Simulation summary

Calculations on gallium selenide (space group P3̄m1) with vdW-DF-cx yield a heat of formation of -0.54 eV/atom. As measured, GaSe (phase not stated) has a formation enthalpy of -38 kcal/mol, or -0.824 eV/atom (298 K).

Calculations on Al₄CoGaZr (space group P4/mmm) with r2SCAN meta-GGA yield a heat of formation of -0.50 eV/atom.